Computed values

1. Lu(SeO3)F (space group P21/m, monoclinic): r2SCAN+rVV10 net spin moment 0.00 μB/atom
2. CsSb4F13 (space group C2, monoclinic): DFT-r2SCAN signed distance to the hull of all other phases (positive above) -7 meV/atom
3. PtHfO4 (space group I41md, tetragonal), temperature: 300, grain: 20: Boltzmann equation in PET-MAD, on a structure that the potential relaxed and DFT didn't wave-like tunneling fraction of κL at 300 K from the Boltzmann transport equation with a machine learning potential 3 %, proportion of heat-carrying phonon scattering due to 4-phonon interactions at 300 K (Peierls-Boltzmann equation, machine-learning force field) 5 %, MFP below which phonons contribute 50% of κ_lat at 300 K (ML potential, BTE) 65.8 nm, average lattice thermal conductivity at 300 K for a grain size of 20 nm (BTE, machine-learning potential) 5.32 W/m·K
4. V2CAs (space group P63/mmc, hexagonal): DFT-r2SCAN net spin moment 0.00 μB/atom